First-principles data

r²SCAN predicts that the asymmetric 51.7° grain boundary (6 -8 5)/(2 0 -1) (Σ25) in fcc Cu has a largest void radius, taken to atomic centers with no atomic radius subtracted of 1.95 Å. PBEsol + Landauer transport predicts that Al substituting for Si at the Σ11 (113)[1-10] symmetric tilt grain boundary in fluorite CoSi2 (1.07 solute atoms per nm²) (remark: the same calculation in r2SCAN missed its lab check on pure metals' clean boundaries; may not be converged) has a RA_doped − RA_clean of -0.23 fΩ m², a RA of 1.64 fΩ m², a mean electron reflection probability of 57.1 % and a conductance per area from the Landauer formula of 0.3476 ×10¹⁵ S/m². PBE0-D3(BJ)//ωB97X-D3(BJ) predicts that the gas-phase dissociative ionization e⁻ + WCl5(PMe3) → WCl5 + PMe3⁺ + 2 e⁻ (remark: not checked against measurements) has a reaction threshold energy from thermochemistry at 0 K of 9.21 eV. rev-vdW-DF2//r2SCAN+rVV10 predicts that the reaction [C7H5O]* + Ru(tmm)(CO)3 → [C7H5O]Ru(tmm)(CO)2* + CO (Ru(tmm)(CO)3 = tricarbonyl(trimethylenemethane)ruthenium) at a full inhibitor layer of benzaldehyde (bound by benzaldehyde → C7H5O* + ½ H2; 2.5 per nm²) on pristine Ru(0001) (1.57 nm² surface unit cell) (remark: not checked against measurements) has a reaction energy from the separated reactants to the adsorbed products of 0.69 eV and a ΔE_r for non-interacting reactants going to non-interacting products of 0.86 eV. r2SCAN ΔSCF gives an In atom (neighbours O at 2.02, 2.05, 2.06, 2.08 and 2.63 Å; nearest metal Ga at 3.14 Å) in amorphous InGaZnO4 (defect-free quenched configuration #7) (remark: not checked against measurements; a learned potential made the glass) an In 3d binding energy relative to the average for indium in the defect-free film of -0.25 eV. transition-state theory on r2SCAN+rVV10 gives H2 adsorbed on amorphous Si3N4 with 4.3 NH2 and 4.3 NH per nm², carrying the product of Mo(cht)(CO)3 → Mo(cht)(CO)2* + CO (1.16 nm² cell) (remark: not checked against measurements; one patch of a glass that a learned potential made; the slab has a lower form) a log10(k_des/s⁻¹) for molecular desorption at 450 °C of 13.1. ωB97M-V on a saddle from the learned potential OrbMol-v2 predicts that the vapor-phase oxidative addition (OA) step CoCl2 + NH3 → CoH(NH2)Cl2 (remark: not checked against measurements; DFT didn't confirm this saddle) has an electronic energy of the doublet transition state relative to the separated reactants of 249.2 kJ/mol. PBEsol predicts that O vacancy in amorphous Ta2O5 stack with TiN(001) electrodes and 5.2 extra O per nm² (at interface 1, 2.0 Å away from the last atomic plane of the electrode, bonded to 1×Ta and 1×Ti, 8.6×10¹³ cm⁻²) (remark: one site in one model) has a number of electrons transferred from the defect to the electrode (Bader) of 0.72. r²SCAN gives a free-standing (100) nanofilm (thickness 0.74 nm) of cubic rhodium aluminide (RhAl) [Pm-3m, no. 221] (5 atomic layers thick, Al-terminated top and bottom, current in the [010] direction at 300 K) (remark: not checked against measurements; magnetic here, unlike the bulk, perhaps spuriously; functionals differ widely on its moments) a width-normalized ballistic conductance of 7.28 G₀/nm, a ballistic conductance per unit cross-sectional area of 0.758 ×10¹⁵ S/m², a Sharvin conductance per unit area relative to the bulk value of 1.62, a CRTA conductivity divided by the bulk value at identical τ of 0.964 and a ballistic conductance fraction max(G↑, G↓)/(G↑ + G↓) of 50 %. ωB97X-D3(BJ) gives gaseous OF2 (name: oxygen difluoride) a zero-point vibrational energy of 0.158 eV. PBEsol gives In-doped wurtzite AlN with In on 8.33% of cation sites ((0001)-oriented film at +3% biaxial strain, single Al44In4N48 special quasirandom structure) (remark: not checked against measurements) a lattice parameter a of 3.241 Å and a unit-cell parameter c of 4.947 Å. rev-vdW-DF2//r2SCAN+rVV10 predicts that the reaction Al(CH3)3(g) → Al(CH3)2* + CH3* (dissociative adsorption) at two bonded surface atoms (bare Si and bare Si) on H/Si(110) surface, H-covered everywhere but the reaction site (surface cell area 1.25 nm²) (remark: r2SCAN+rVV10 missed its lab check on barriers; a barrierless path may exist; the saddle may be that of another motion) has an activation barrier relative to the adsorbed state of 0.02 eV, a TS energy vs. separated reactants of -0.73 eV and a reverse barrier of 1.72 eV. r2SCAN+rVV10 gives the reaction Hf(N2H4)2* + 4 Cl* → Hf vacancy + HfCl4(N2H4)2(g) at a top Hf atom (originally bonded to 4 O and 3 Cl) on chlorinated m-HfO2(-111) with 9.2 Cl/nm² (surface unit cell of 1.31 nm²) (remark: not checked against measurements; includes the strain of a crowded layer; may include a rearrangement of the surface) a desorption energy of the volatile etch product of 2.30 eV. optB88-vdW//rev-vdW-DF2 predicts that the reaction Al(CH3CH(CH2)CH3)2(CH3CH(CH3)O)* → Al(CH3CH(CH2)CH3)(CH3CH(CH3)O)* + CH3CH(CH2)CH3* on Al-terminated γ-TiAl(110) (remark: this method puts whole depositions too far uphill) has a ΔE_r (each adsorbed species calculated separately) of -0.13 eV. transition-state theory on r2SCAN+rVV10 predicts that the reaction Ru(acac)2(CO)2 → Ru(acac)(CO)2* + acac* (Ru(acac)2(CO)2 = bis(acetylacetonato)dicarbonylruthenium) on amorphous WO3, OH coverage 4.1 nm⁻² (native WOx model) (1.46 nm² slab cell, gas phase at 10 Pa) (remark: this method missed its lab check on sticking probabilities; one patch of a glass that a learned potential made; with estimated vibrations) has a log10(ν / s⁻¹) of the reaction out of the adsorbed state at 250 °C of 13.4 and a base-10 logarithm of the unimolecular rate constant from the adsorbed state in s⁻¹ at 250 °C of -9.2. r²SCAN gives a Ga atom (neighbours O at 1.87, 1.88 and 1.89 Å; nearest metal Zn at 2.69 Å; 1.77 Å from the defect) with the most spin in its sphere at an O vacancy (charge +1; the missing O was bonded to 2 Ga and 2 Zn; nearest metals Zn at 1.4 Å, Ga at 1.8 Å, Zn at 2.3 Å, Ga at 2.3 Å and Ga at 3.4 Å) in amorphous In-Ga-Zn oxide (In:Ga:Zn = 1:3:2) (remark: a learned potential made the glass; this form is never the stable one in HSE06) a N_s↑ − N_s↓ in the atom's PAW sphere of 0.116 electrons, a n_p↑ − n_p↓ within the atomic PAW sphere of 0.110 electrons and a net spin of d character in the atom's projector augmented-wave sphere of 0.007 electrons.